We ran r²SCAN+U on CaNi2O4 (P-1) and found that its electron DOS effective mass is 4.5 m_0, its effective density of states at the conduction band edge at 300 K is 2.4e+20 per cm³, its E(next same-spin CB) − E(lowest CB) is 0.08 eV, its hole mass is 2.2 m_0, its density of states effective mass of holes is 4.1 m_0 and its effective density of states at the valence band edge at 300 K is 2.1e+20 per cm³. We ran r²SCAN shifted to the HSE06 gap on Na2Te4O9 (P-1) and found that its 589 nm refractive index along an indicatrix axis inclined at 49° to b is 1.97, its n (λ = 589 nm, E at 50° to c) is 2.05 and its refractive index at 589 nm in a direction 38° from the a axis is 2.19. When BaYSn2 (P4/mmm) is calculated with DFT-r2SCAN, the free-carrier plasma energy without interband screening is 3.45 eV, the minimum unscreened plasma energy over polarizations is 3.06 eV, the lowest plasmon energy ħω_pl is 11.60 eV, the absorptance averaged over the solar spectrum in the opaque limit is 49 %, the VLT (10 nm film) is 28 % and the bandwidth of hyperbolic dispersion is 0.00 eV. When BaNpO4(OH)·H2O (P-1) is calculated with DFT-r2SCAN, the hole effective mass at 18° from the a axis is 2.9 m_0, the hole effective mass along a direction 12° from [01−1] is 6.7 m_0 and the hole effective mass along a direction 20° from [011] is 8.2 m_0. We ran DFT-r2SCAN on CoGaGe (P4/nmm) and found that its minimum Co–Ge interatomic distance is 2.44 angstrom and its minimum Ga–Ge interatomic distance is 2.49 angstrom. We ran DFT-r2SCAN on V7Au (I4/mmm) and found that its total DOS at the Fermi energy calculated with SOC is 0.69 per eV per atom. When Sr2RhPt3Bi4 (P-4m2) is calculated with r²SCAN+rVV10, the 4d orbital population per Rh atom (occupied states) is 8.6, the occupied Rh 4d band center relative to the Fermi level is -1.93 eV, the 5d orbital population per Pt atom (occupied states) is 9.2, the occupied Pt 5d band center relative to the Fermi level is -3.31 eV, the 6s orbital population per Bi atom (occupied states) is 1.8 and the occupied Bi 6s band center relative to the Fermi level is -11.45 eV. When La2Pd4AlSn (P-3m1) is calculated with DFT-r2SCAN, the EFG V_zz (La) is -7.55 ×10²¹ V/m², the electric field gradient asymmetry η at the lanthanum nucleus is 0.00, the magnitude of e²qQ/h at the La site is 37.6 MHz, the La NQR frequency ν_NQR (highest line) is 8.06 MHz, the EFG V_zz (Al) is 3.65 ×10²¹ V/m² and the electric field gradient asymmetry η at the aluminum nucleus is 0.00.